Task: estimate the rev-vdW-DF2 result for the reaction SiH2SiH2* → 2 SiH2* on Sc/Si-terminated ScSi(010) (axes c < a < b).
Answer: Si-Si distance in the transition state (breaking bond) 2.77 Å, magnitude of the transition state's imaginary frequency (rigid slab) 82 cm-1, net Bader charge on the adsorbate in the transition state -1.39 e and zero-point correction to the forward barrier -0.07 eV